Simulation summary

| formula | system | theory | remark | log10 kf(200 °C) in s⁻¹ | log10 kf(300 °C) in s⁻¹ | log10 kf(400 °C) in s⁻¹ |
|---|---|---|---|---|---|---|
| reaction Ru(PhEt)(chd)* → Ru(cyclo[CH2CHCHCHCHCH])(PhEt)* + H* on Ru(0001) precovered with 3.8 NH per nm² | 1.59 nm² cell, PhEt: ethylbenzene, chd: 1,3-cyclohexadiene | harmonic transition-state theory on optB88-vdW//rev-vdW-DF2 | the same calculation in rev-vdW-DF2 missed its lab check on clean surfaces' barriers; may be too fast, as any rise to the separated fragments isn't counted | 4.2 | 5.8 | 6.9 |